Calculated properties

Compound  Space group  System  observed  Theory  Remark  Result
aluminium  -  (311)-cut slab, with a thickness of about 11 Å  -  MS2  -  N(E) within ~0.2 eV of E$_F$ 0.413 states/eV per atom
Mn2IrPt  C2/m  (001) surface, 4.3 Å film  -  LDA  not the ground state  total magnetic moment per atom 1.73 μ_B/atom
ordered W$_{0.5}$Mo$_{0.5}$O$_3$  Amm2, #38  -  -  rev-vdW-DF2  -  unit-cell parameter a 3.764 Å; unit cell dimension b 3.778 Å; lattice constant c 14.32 Å; calculated density 6.128 g/cc; nearest-neighbor distance averaged over all atoms 1.812 Å; mean interlayer d-spacing 7.162 Å
PdTa$_2$S$_5$Se  Cm, #8  -  -  LDA  -  ΔH$_f$ -1.04 eV/atom
β-trisilicon tetranitride  -  Ce$_{\mathrm{Si}}$ defect, 1 of 12 replaced  -  PBEsol  -  unit-cell parameter a 7.812 Å; lattice constant c 2.979 Å; ⟨d$_{NN}$⟩ (dopant site, 4-fold coordination) 2.118 Å; volume change per atom 6.365 %
GaAl$_2$P$_3$  P3m1, #156  (11$\bar{2}$0) surface, 7.7 Å thick  -  PBE0@PBE  -  calculated lowest direct bandgap 2.904 eV
Ti$_3$Zn$_3$N  Fd$\bar{3}$m, #227  O$_{\mathrm{N}}$ defect, 1 of 4 replaced  -  PBEsol  -  unit-cell parameter a 11.34 Å; ⟨d$_{NN}$⟩ (dopant site, 6-fold coordination) 2.127 Å; volume change per atom 0.081 %
GeSi3C3Sn  P3m1  neutral Si vacancy (site 3 of 3), 32-atom cell  -  GFN1-xTB (tight binding)  -  N(E) within ~0.4 eV of E$_F$ 0.239 states/eV per atom
alpha-plumbous oxide  -  free-standing 2D crystal, layer count 2  -  rev-vdW-DF2  -  ionisation energy 4.52 eV
thortveitite-type indium digermanate  C2/m, #12  N$_{\mathrm{O}}$ defect (site 2 of 3), N doping level: 14.3%  -  PBE  doubtful  max. atomic spin moment m$_s$ 0.294 μ_B
CuGaSTe  R3m  (11-20) surface, 6.0 Å film  -  PBEsol  -  ionisation energy 4.95 eV
In5AlAs6  Pmm2  -  -  PBEsol  -  bulk modulus K 57 GPa
SrTe$_2$O$_6$  Cmcm, #63  -  -  MACE-MPA-0 (machine-learned potential)  -  volume 15.1 Å^3/atom
AuAl  P2$_1$/m, #11  -  AuAl (β): formation enthalpy = -77.4 kJ/mol  PBE  -  ΔH$_f$ -0.41 eV/atom
ordered Sn$_{0.125}$Si$_{0.375}$Ge$_{0.5}$  Cm, #8  -  -  GFN1-xTB (tight binding)  -  volume 24.1 Å^3/atom
Hg$_2$In  I4/mmm, #139  (100) surface, 9.2 Å thick  -  PBE+D3  -  surface energy σ 0.52 J m-2
AuGaAl  R-3m  Pt substituting for Au, 1 in 8  -  PBEsol  doubtful  lattice constant c 20.87 Å
TiNi$_2$Al$_3$  P$\bar{3}$m1, #164  -  -  MEAM (force field)  -  volume 14.2 Å^3/atom
m-zirconium(IV) oxide  -  -  -  r²SCAN  -  shortest interatomic contact 2.058 Å
In6Al4As8SbP  P1  -  -  PBEsol  -  volume 26.2 Å^3/atom
Sn$_3$Ge$_2$SiN$_8$  Pm, #6  Vac$_{\mathrm{N}}^{0}$ defect (site 2 of 8), calculated in a cell of 28 atoms  -  PBEsol  doubtful  total spin magnetic moment of the cell 0.283 μ_B; max. atomic spin moment m$_s$ 0.051 μ_B
LaCI  C2/m, #12  free-standing 2D crystal, layer number N = 1  -  PET-OMat-S (machine-learned potential)  doubtful: it includes the strain energy of another functional's geometry  ΔH$_f$ -1.02 eV/atom
Fe3MnPtNi  P4mm  -  -  PBEsol  doubtful  ΔH$_f$ -0.03 eV/atom
HfZrSSe$_2$Te  -  free-standing 2D crystal  -  rev-vdW-DF2  -  mixing enthalpy ΔH$_{mix}$ with respect to Hf$_2$SSe$_2$Te and Zr$_2$SSe$_2$Te in the same 2D structure 0.116 meV/atom
β-tritin tetranitride  P6$_3$/m, #176  -  -  PBE  -  ΔH$_f$ 0.33 eV/atom
molybdenum tetraboride  Immm, #71  (110) surface, 10.1 Å thick  -  LDA  -  vacuum work function 5.32 eV
SrSnMoO$_6$  P312, #149  (11$\bar{2}$0) surface, 5.3 Å thick  -  PBEsol  -  nearest-neighbor distance averaged over all atoms 1.918 Å; z$_{max}$ − z$_{min}$ of the slab's atomic positions 6.213 Å; shortest interatomic contact 1.685 Å
MnFe$_2$CoNi$_2$  P2/m, #10  -  -  PBE  -  N(E) within ~0.2 eV of E$_F$ 0.704 states/eV per atom; spin polarisation near the Fermi level -42.71 %; max. atomic spin moment m$_s$ 3.098 μ_B
In$_2$GaAl$_2$P$_5$  Cm, #8  Vac$_{\mathrm{P}}^{0}$ defect (next to 2 Al and 2 Ga), calculated in a cell of 30 atoms  -  LAK  doubtful  total spin magnetic moment of the cell 0.340 μ_B; max. atomic spin moment m$_s$ 0.061 μ_B
Hf$_4$PtCd  C2/m, #12  -  -  r²SCAN  doubtful: it includes the strain energy of another functional's geometry  ΔH$_f$ -0.43 eV/atom
RuPdSi$_4$  R$\bar{3}$m, #166  Ge$_{\mathrm{Si}}$ defect (10-fold site), 1 of 16 replaced  -  PBE  -  N(E) within ~0.4 eV of E$_F$ 0.367 states/eV per atom
Ge4SSeTe2  Pm  -  -  rev-vdW-DF2  -  ΔH$_f$ -0.16 eV/atom